At the r2SCAN level, InMgSr<sub>4</sub> (P4/mmm) shows a states at the Fermi level of 0.58 per eV per atom.
At the r²SCAN+rVV10 level, AgTe<sub>3</sub> (I4/mmm) shows a states at the Fermi level of 0.41 per eV per atom.
At the r2SCAN level, AlAu<sub>2</sub>Mg<sub>3</sub> (Ibam) shows a states at the Fermi level of 0.32 per eV per atom.
According to r2SCAN, Fe<sub>4</sub>NaSb<sub>12</sub> (Im-3) has a states at the Fermi level of 0.35 per eV per atom.
At the r2SCAN level, Zn<sub>4</sub>PdSr<sub>2</sub>Ge<sub>3</sub> (P-4m2) shows a states at the Fermi level of 0.31 per eV per atom.
At the r2SCAN level, BiZnTi<sub>6</sub> (Pm-3) shows a states at the Fermi level of 1.31 per eV per atom.
According to r2SCAN, ScMg2CBi (P4/mmm) has a states at the Fermi level of 0.092 per eV per atom.
At the r2SCAN level, Ag6MgF12 (R-3) shows a states at the Fermi level of 0.34 per eV per atom.